Calculations on the (11-20) surface of LaAuZnAs2 (P3m1) (8.6 Å film) with hybrid DFT (HSE06) yield an ionisation energy of 4.07 eV.
With DFT (r2SCAN), we obtain for the (1 0 0) In5N2PAs2 surface (Imm2) (7.8 Å thick film) an ionisation energy of 5.25 eV.
With DFT (PBEsol), we obtain for the (0 1 0) ordered Cd0.8Hg0.2Se0.2Te0.8 surface (Cm) (6.8 Å thick film) an ionisation energy of 5.22 eV.
Calculations on the (11-20) Rb3OI surface (P6_3/mmc) (15.4 Å thick film) with DFT (PBEsol) yield an ionisation energy of 1.91 eV.
With r²SCAN+D3(BJ)-ATM, we obtain for the (0 1 0) ordered GaP0.6As0.4 surface (Cm) (7.8 Å thick film) an ionisation energy of 5.45 eV.
With HSE12s, we obtain for the (11-20) InB3N4 surface (P3m1) (5.5 Å thick film) (remark: doubtful: this k-mesh is coarse for a metal) an ionisation energy of 5.72 eV.
Calculations on a P-for-S substitution (site 1 of 3) in a sheet of indium aluminum sulfide (InAlS3) (on 1 of 24 sublattice sites) with hybrid DFT (HSE06) (remark: doubtful) yield an ionisation energy of 7.02 eV.
Calculations on the (0 1 0) ordered CdS0.5Se0.5 surface (Pmmn) (11.0 Å thick film) with hybrid DFT (HSE06) yield an ionisation energy of 5.50 eV.
With DFT (PBEsol), we obtain for the (11-20) ordered CdSe0.75Te0.25 surface (R3m) (4.4 Å thick film) an ionisation energy of 5.63 eV.
Calculations on a nanosheet of magnesium gallium telluride (MgGa2Te4) (R-3m) (2 ML) with r²SCAN+rVV10 yield an ionisation energy of 4.69 eV.
With AM05, we obtain for the (1 1 0) face of barium chromate (BaCrO4) (I4_1/amd) (11.1 Å thick film) an ionisation energy of 6.41 eV.
Calculations on a (100) film of Ba2MgF6 (about 8 Å thick (on the ordered crystal's own axes), with H for the outermost F) with HISS yield an ionisation energy of 5.83 eV.
Calculations on the (001) surface of KTlCl4 (I41/a) (15.1 Å film) with HSE12s yield an ionisation energy of 8.84 eV.
Calculations on the (1 0 0) SrB2C2 surface (P4/mbm) (5.4 Å thick film) with r²SCAN+D3(BJ)-ATM+SOC yield an ionisation energy of 4.31 eV.
With DFT (LDA), we obtain for the (1 1 0) face of zirconium tin sulfide (ZrSnS4) (Imma) (10.3 Å thick film) an ionisation energy of 6.40 eV.
With hybrid DFT (HSE06), we obtain for a nanosheet of ordered MoSe0.5Te1.5 (Cm) (1L nanosheet) (remark: doubtful) an ionisation energy of 5.46 eV.
With HSE03, we obtain for a sheet of Pb2HgO2Cl2 (C2/m) (2 layers) an ionisation energy of 6.45 eV.
With DFT (r2SCAN), we obtain for the (11-20) face of cesium gold arsenide (Cs5AuAs2) (R-3m) (15.3 Å thick film) an ionisation energy of 1.87 eV.
With AM05, we obtain for a (001) surface slab of nickel platinum fluoride (Ni2PtF8) (around 8 Å in thickness, indices relative to the ordered structure's axes) (remark: not the ground state) an ionisation energy of 6.57 eV.
With rVV10, we obtain for a sheet of alpha-ZrI2 (P21/m) (2 layers) an ionisation energy of 4.20 eV.
With hybrid DFT (HSE06), we obtain for the (0 0 1) face of strontium indium phosphide (Sr3In2P4) (Pnnm) (4.3 Å thick film) an ionisation energy of 4.16 eV.
With HISS+SOC, we obtain for the (1 0 0) ordered CuIn0.5Al0.5Te2 surface (I-4) (9.1 Å thick film) an ionisation energy of 5.38 eV.
Calculations on the (100) surface of BaS3 (Aea2) (10.3 Å film) with TASK yield an ionisation energy of 4.35 eV.
With DFT (r2SCAN), we obtain for the (0 1 0) face of silver tin selenide (Ag2SnSe3) (Fdd2) (6.4 Å thick film) an ionisation energy of 5.39 eV.
Calculations on the (1 0 0) PtGeS surface (Pca2_1) (11.7 Å thick film) with DFT (r2SCAN) yield an ionisation energy of 5.09 eV.
With DFT (r2SCAN), we obtain for a (110) surface slab of BeGeN2 (thickness ≈ 7 Å, indices referred to the ordered cell, Ca substituted for the outermost Be) an ionisation energy of 2.76 eV.
Calculations on a nanosheet of CaS2C2O6F6 (R-3) (2 ML) with DFT (LDA) yield an ionisation energy of 7.79 eV.
Calculations on the (1 0 0) face of rubidium potassium niobium oxide (RbK2NbO4) (I-42m) (14.8 Å thick film) with DFT (r2SCAN) yield an ionisation energy of 5.28 eV.
Calculations on the (010) surface of PbSnSTe (P21/m) (10.8 Å film) with DFT (r2SCAN) yield an ionisation energy of 4.54 eV.
With DFT (PBEsol), we obtain for the (11-20) face of copper zinc arsenide (CuZnAs) (P6_3mc) (4.1 Å thick film) an ionisation energy of 5.68 eV.
With DFT (PBEsol), we obtain for the (100) surface of Al5As3Sb2 (Imm2) (8.3 Å film) an ionisation energy of 5.18 eV.
Calculations on the (1 0 0) La2GeS5 surface (Pbam) (3.9 Å thick film) with hybrid DFT (HSE06) yield an ionisation energy of 6.48 eV.